Computed values

At the r²SCAN level, platinum (Fm-3m) (shear plane (001), shear direction [110], remaining stresses zero) (remark: a lower, probably false magnetic state was set aside; sensitive to the electronic smearing) shows a true shear stress (at 1.4% shear strain) of 0.70 GPa and a true shear stress (at 3.5% shear strain) of 1.71 GPa.

According to r²SCAN, an ordered alloy formed by replacing 1 out of every 8 Si atoms with As in silicon (Fd-3m) (charge-neutral Si7As cell with P-43m symmetry, sheared on the (111) plane in the [11-2] direction, remaining stresses relaxed to zero) has a true shear stress (at 42% shear strain) of 7.83 GPa, a true shear stress (at 45.5% shear strain) of 7.88 GPa, a true shear stress (at 49% shear strain) of 7.79 GPa and a true shear stress (at 52.5% shear strain) of 4.21 GPa.

At the GGA-PBEsol level, an ordered alloy formed by replacing 1 out of every 8 Al atoms with Ga in aluminum nitride (P63mc) (wurtzite, charge-neutral Al7GaN8 supercell, space group P3m1, (10-10)[-12-10] shear, other stress components relaxed) shows a true shear stress (at 1.4% shear strain) of 1.67 GPa, a true shear stress (at 3.5% shear strain) of 4.14 GPa, a true shear stress (at 7% shear strain) of 8.01 GPa, a true shear stress (at 10.5% shear strain) of 11.4 GPa, a true shear stress (at 14% shear strain) of 14.2 GPa and a true shear stress (at 17.5% shear strain) of 16.1 GPa.

According to r²SCAN, Al (Fm-3m) (in shear on (001) along [110], other stresses relaxed) (remark: past the first instability in r2SCAN) has a true shear stress (at 21% shear strain) of 6.88 GPa, a true shear stress (at 22.5% shear strain) of 6.91 GPa, a true shear stress (at 24.5% shear strain) of 6.86 GPa and a true shear stress (at 28% shear strain) of 6.46 GPa.

At the RPBE level, an ordered alloy formed by replacing 1 out of every 8 P atoms with S in indium phosphide (F-43m) (charge-neutral In8P7S cell with F-43m symmetry, sheared on the (111) plane in the [11-2] direction, remaining stresses relaxed to zero) shows a true shear stress (at 21% shear strain) of 2.45 GPa, a true shear stress (at 24.5% shear strain) of 2.59 GPa, a true shear stress (at 28% shear strain) of 2.72 GPa, a true shear stress (at 31.5% shear strain) of 2.86 GPa, a true shear stress (at 35% shear strain) of 2.96 GPa and a true shear stress (at 38.5% shear strain) of 3.04 GPa.

At the RPBE level, molybdenum (Im-3m) (shear plane (112), shear direction [-1-11], remaining stresses zero) shows a true shear stress (at 1.4% shear strain) of 1.75 GPa, a true shear stress (at 3.5% shear strain) of 4.38 GPa, a true shear stress (at 7% shear strain) of 8.37 GPa, a true shear stress (at 10.5% shear strain) of 11.8 GPa, a true shear stress (at 14% shear strain) of 14.0 GPa and a true shear stress (at 17.5% shear strain) of 14.8 GPa.

At the RPBE level, TiN (Fm-3m) (in shear on (001) along [110], other stresses relaxed) shows a true shear stress (at 1.4% shear strain) of 2.29 GPa, a true shear stress (at 3.5% shear strain) of 5.69 GPa, a true shear stress (at 7% shear strain) of 11.2 GPa, a true shear stress (at 10.5% shear strain) of 16.5 GPa, a true shear stress (at 14% shear strain) of 21.6 GPa and a true shear stress (at 17.5% shear strain) of 26.1 GPa.

At the GGA-PBEsol level, iridium (Fm-3m) (shear plane (110), shear direction [1-10], remaining stresses zero) shows a true shear stress (at 1.4% shear strain) of 2.72 GPa, a true shear stress (at 3.5% shear strain) of 6.81 GPa, a true shear stress (at 7% shear strain) of 13.4 GPa and a true shear stress (at 10.5% shear strain) of 19.4 GPa.